Cd3SSeTe (100) [Imm2, no. 44] (4.4 Å thick layer) was studied in r²SCAN, where its electron affinity equals 3.65 eV.
A neutral In self-interstitial (In_i) in ordered Ti2In0.5Al0.5C [P-6m2, no. 187] (32 atoms per supercell) was studied in PBEsol, where its density of states within about 0.4 eV of the Fermi level equals 0.386 states/eV per atom.